| Formula | Space group | System | Functional | Remark | Result |
|---|---|---|---|---|---|
| HCHO adsorbed on Si-terminated ZrSi2(021) (axes c < a < b) | - | - | rev-vdW-DF2 | this method missed its lab check on binding energies | harmonic Gibbs free energy of adsorption at 10 Pa and 200 °C -0.60 eV; harmonic Gibbs free energy of adsorption at 10 Pa and 300 °C -0.34 eV; harmonic Gibbs free energy of adsorption at 10 Pa and 400 °C -0.09 eV |
| reactant complex (RC) for NbF5 + CH3CH(CH3)OH → Nb(CH3CH(CH3)O)F4 + HF (protolysis, gas phase) | - | in the singlet electronic state | ωB97X-D3(BJ) | - | H-F internuclear distance for the bond formed in going from reactants to products 2.36 Å; Mayer bond order for the hydrogen–fluorine bond established in the course of the reaction 0.00 |
| amorphous InGaZnO4 of low density (4.75 g/cm³) | - | Ga atom (bonded to 4 O; 2.37 Å from the defect) at interstitial H (charge -1; as a hydroxyl; nearest metals Ga at 2.4 Å, Zn at 2.7 Å, In at 2.7 Å, In at 2.9 Å and Ga at 2.9 Å) | HSE06 on r2SCAN geometries | such values missed their lab check; a learned potential made the glass; it may ionize in a larger cell; metals trap two of the electrons, and in HSE06 such forms are almost never as stable as charge +1 | ⁷¹Ga C_Q -14.0 MHz |
| reaction between adsorbed Al(CH3CH(CH2)CH3)3I and adsorbed ScI2 that produces adsorbed Al(CH3CH(CH2)CH3)2I and adsorbed Sc(CH3CH(CH2)CH3)I2 on Al3Sc(111) terminated by aluminum and scandium | - | - | harmonic transition-state theory on r2SCAN+rVV10//rev-vdW-DF2 | the same calculation in rev-vdW-DF2 missed its lab check on barriers; an adsorbate has partly split; the saddle is only one stage's, and another may be higher; the barrier may be too low, as DFT didn't follow the whole path; DFT didn't follow the whole path | log10 k_fwd (s⁻¹ per site, unit coverages) at 200 °C 9.5; log10 k_fwd (s⁻¹ per site, unit coverages) at 300 °C 10.0; log10 k_fwd (s⁻¹ per site, unit coverages) at 400 °C 10.4; log10 of the reverse reaction rate per site in s⁻¹ at unit coverages and 300 °C 1.5 |
| HfZrO4 | Pc | S diffusing interstitially, an ordered alloy, path: the lowest for long-range travel along one line, charge +2 | HSE06 | not checked against measurements | migration barrier 1.35 eV |
| SiHF3 on Si-terminated TaSi2(10-12) | - | - | rev-vdW-DF2 | some starts fell apart, so it may be short-lived | change in zero-point energy upon adsorption 0.02 eV; sum of net atomic Bader charges over the adsorbate -0.05 e; ΔΦ upon adsorption (1 adsorbate per 1.53 nm²) 0.07 eV; highest adsorbate normal-mode frequency (harmonic approximation) 2295 1/cm |
| HF-assisted oxidation by H2O2 in water of the Si-Ge bond in a Si(GeH3)(OH)2-GeH3 cluster representing SiGe | - | extra explicit H2O: 3, etchant: 1 M and preassociated, oxidation: multistep | ωB97M-V/C-PCM//B3LYP-D4 | this method missed its lab check; ωB97M-V's barriers for Ge and SiGe are far above those from measured etch rates | Gibbs free energy barrier at 25 °C (largest rise from the reactants or any preceding minimum) 85.7 kJ mol⁻¹; decadic logarithm of the Eyring–Polanyi rate per bond in s⁻¹ at 25 °C with the pre-formed etchant complex at 1 mol dm⁻³ -2.2 |
| reaction Ta(N(CH3)2)2(NH2)* → Ta(N(CH3)2)2* + NH2* on N-terminated ε-TaN(10-11) | - | - | optB88-vdW//rev-vdW-DF2 | this method puts whole depositions too far uphill | reaction energy with each species adsorbed separately -0.47 eV |
| SiCl2I2 adsorbed on NiSi(111) exposing both Ni and Si atoms | - | - | rev-vdW-DF2 | this method missed its lab check on binding energies | harmonic Gibbs free energy of adsorption at 10 Pa and 200 °C 0.66 eV; harmonic Gibbs free energy of adsorption at 10 Pa and 300 °C 0.93 eV; harmonic Gibbs free energy of adsorption at 10 Pa and 400 °C 1.19 eV |
| clean W(110) surface after addition of 4.7 H/nm² | - | recoil ejection of H from the surface, outward normal impulse on an outermost hydrogen atom bound to the surface via 3 tungsten neighbors, recoil energy 3.329 eV, one trajectory in a 0.85 nm² simulation cell at 0 K | r2SCAN molecular dynamics | - | net potential-energy increase ΔEp after 2.19 fs 0.55 eV; net potential-energy increase ΔEp after 4.75 fs 1.59 eV; net potential-energy increase ΔEp after 8.2 fs 2.52 eV; net potential-energy increase ΔEp after 13.24 fs 2.91 eV; net potential-energy increase ΔEp after 20.04 fs 3.06 eV |
| Ti at the Σ7(321)[-111] symmetric tilt GB in bcc Mo | - | substitutional at Mo site, 1.08 solute atoms/nm² | PBEsol + Landauer transport | the same calculation in r2SCAN missed its lab check on pure metals' clean boundaries; the solute hardly binds there; the solute's site lies off the boundary plane; may not be converged | ΔRA relative to the clean boundary 0.045 fΩ m²; resistance-area product 0.783 fΩ m²; ⟨R⟩, average electron reflection probability 49.1 %; Landauer conductance divided by cross-sectional area 0.6272 ×10¹⁵ S/m² |
| silanol-terminated SiO2(101) in the α-cristobalite structure, αOH = 4.9 OH/nm² (single silanols only) | - | reaction O-BCl2* + H2O + H2O → O-BCl(OH)* + HCl + H2O (co-reactant's ligand exchange; following O-H* + BCl3 → O-BCl2* + HCl; the grafted B is bonded to one O of the surface), A = 1.63 nm² per surface cell | HSE06-D3(BJ)//r2SCAN+rVV10 | r2SCAN+rVV10 missed its lab check on barriers | activation barrier from the adsorbed state 0.30 eV; ΔETS with reactants at infinite separation as reference -1.36 eV; barrier for the back reaction of the adsorbed products 0.11 eV; energetic span of the reaction path, desorption included (largest rise from any state to a later one) 1.19 eV |
| SiCl2N(CH3)2* dissociation to SiClN(CH3)2* + Cl* on the CoSi(100) surface exposing both Co and Si | - | - | RPBE//rev-vdW-DF2 | not checked against measurements | reaction energy with each species adsorbed separately 0.24 eV |
| WF6 adsorbed on TiN(111), with a full layer of O in the places of the next N, and H on one O in three | - | coverage 1.08 per nm², intact | r2SCAN+rVV10 | an idealized termination | adsorbate charge state from Bader charge analysis (net charge, electron gain negative) -0.50 e; Δφ upon adsorption 1.81 eV; unsigned net spin moment of the adsorbate by Hirshfeld population analysis 0.53 μB |
| 2×1-reconstructed Si(001), otherwise Br-terminated | - | reaction Si2H6(g) → SiH3* + SiH3* (dissociative adsorption) at the two atoms of one dimer (bare Si and bare Si), A = 2.36 nm² per surface cell | transition-state theory on HSE06-D3(BJ)//r2SCAN+rVV10 with a CCSD(T) cluster correction | r2SCAN+rVV10 missed its lab check on barriers | log10 of the rate in s⁻¹ per unoccupied site for gas-phase reactant at 1 Torr crossing the barrier at 400 °C -1.1; log10 of the rate in s⁻¹ per unoccupied site for gas-phase reactant at 1 Torr crossing the barrier at 600 °C -0.6; log10 of the rate in s⁻¹ per unoccupied site for gas-phase reactant at 1 Torr crossing the barrier at 800 °C -0.2; log10 of the rate in s⁻¹ per unoccupied site for gas-phase reactant at 1 Torr crossing the barrier at 1000 °C 0.1; log10(k/s⁻¹) from the adsorbed state at 400 °C 5.8; log10(k/s⁻¹) from the adsorbed state at 600 °C 7.2 |
| ferroelectric orthorhombic HfO2 | - | V_Hf defect, μ_tot(q = -2) = 0 μB, μ_tot(q = -3) = 1 μB, q = -2 in a metastable atomic configuration | HSE06 | a lower electronic state was found; one charge is never the lowest (negative U); the carrier changes its orbital on the way; one vibration describes it poorly; from an extrapolated curve; such barriers missed their lab check, and real ones can be far lower | electron capture barrier Eb (classical, CCD, initial charge state q = -2) 0.01 eV |
| amorphous In-Ga-O with In:Ga = 1:5 | - | Ga atom (neighbours O at 1.92, 1.98, 1.99 and 2.02 Å; H at 1.61 Å; nearest metal Ga at 2.90 Å; 1.61 Å from the defect) at an O vacancy holding one H (charge -1; as H on metal; the missing O was bonded to 3 Ga; nearest metals Ga at 1.9 Å, Ga at 2.0 Å, Ga at 2.6 Å, Ga at 3.2 Å and Ga at 3.4 Å) | HSE06 on r2SCAN geometries | such values missed their lab check; a learned potential made the glass; metals trap two of the electrons, and in HSE06 such forms are almost never as stable as charge +1; the sign means little, as η is near 1 | ⁷¹Ga C_Q 23.2 MHz; electric-field-gradient (EFG) asymmetry η 0.94 |
| the gas-phase ligand exchange TaF5 + SiH2Cl2 → TaHF4 + SiHCl2F | - | - | transition-state theory with Eckart tunneling on r2SCAN-D4//ωB97X-D3(BJ) | not checked against measurements | log10 of the high-pressure-limit rate constant (cm³ molecule⁻¹ s⁻¹) at 100 °C -23.3; log10 of the high-pressure-limit rate constant (cm³ molecule⁻¹ s⁻¹) at 200 °C -21.5; log10 of the high-pressure-limit rate constant (cm³ molecule⁻¹ s⁻¹) at 300 °C -20.3; log10 of the high-pressure-limit rate constant (cm³ molecule⁻¹ s⁻¹) at 400 °C -19.5 |
| amorphous 2:1:1 indium-gallium-zinc oxide | - | O atom (neighbours Ga at 1.85 Å (which has 4 O), Zn at 1.99 Å (4 O), In at 2.07 Å (4 O); 2.1 Å from the defect) at an O vacancy (charge +2; the missing O was bonded to 2 In and 1 Zn; nearest metals In at 2.5 Å, In at 2.5 Å, Zn at 2.6 Å, Ga at 2.7 Å and Ga at 3.4 Å) | HSE06 on r2SCAN geometries | such values missed their lab check; a learned potential made the glass | C_Q (e²qQ/h) of ¹⁷O 5.14 MHz; electric-field-gradient (EFG) asymmetry η 0.23 |
| CH3CHC(O)CHCHCHCH(ads) → CH3CHC(O)CHCHCHC(ads) + H(ads) on the Ir(111) surface | - | - | r2SCAN+rVV10//rev-vdW-DF2 | not checked against measurements | reaction energy with each species adsorbed separately -0.06 eV |
| bare Cu(111) surface | - | RuO4 adsorbed on a full inhibitor layer of methanesulfonic acid (bound by MeSO3H → CH3SO3* + ½ H2; 5.4 per nm²), less one molecule per cell,, A = 1.48 nm² per cell | transition-state theory on rev-vdW-DF2//r2SCAN+rVV10 | not checked against measurements; the inhibitors move aside, over an unknown barrier; the reference layer relaxed to a lower form; with estimated vibrations | activation energy of non-dissociative desorption at 250 °C (Arrhenius) 1.22 eV; log10 of the rate constant for non-dissociative desorption in s⁻¹ at 150 °C 2.5; log10 of the rate constant for non-dissociative desorption in s⁻¹ at 250 °C 5.3; log10 of the rate constant for non-dissociative desorption in s⁻¹ at 350 °C 7.2 |
| CH3NH(ads) → CH2NH(ads) + H(ads) on the Rh(111) surface | - | - | RPBE//rev-vdW-DF2 | not checked against measurements | reaction energy with each species adsorbed separately 0.04 eV |
| gas-phase dissociative ionization e⁻ + IrMe(CO)3 → IrMe(CO)2 + CO⁺ + 2 e⁻ | - | - | r2SCAN-D4//ωB97X-D3(BJ) | not checked against measurements | thermodynamic threshold (T = 0 K) 15.84 eV |
| HfBr4 adsorbed on Si-terminated HfSi(210) (axes b < c < a) | - | - | rev-vdW-DF2 | - | minimum adsorbate–surface Hf–Si distance 2.67 Å; nearest-neighbor distance from adsorbate Hf to surface Hf 3.32 Å; minimum adsorbate–surface Br–Hf distance 2.67 Å; longest Hf–Br bond in the adsorbed species 2.71 Å |